Simulation summary

- LiAg3Ta4O12 in R3c: r2SCAN calculated density 8.66 g/cm³, E_hull (compound itself excluded from the hull) 19 meV per atom, atomization energy per atom 6.20 eV/atom
- Ca9Bi2Te6 in Cmc21: HSE06 calculated E_g (direct) 1.17 eV, calculated band gap including spin-orbit coupling 0.94 eV